When In substituting for Sn (site 2 of 3) in Sn3GeS3Se5 [P3m1] (1 in 12) is calculated with vdW-DF3-opt1 (remark: doubtful: it relaxed to a cell whose proportions differ from the given one's by over 8%), the ΔE_sub is 0.30 eV.
When BaPdP(110) [I41md] (film 12.4 angstroms in thickness) is calculated with HSE, the computed E_g is 0.00 eV.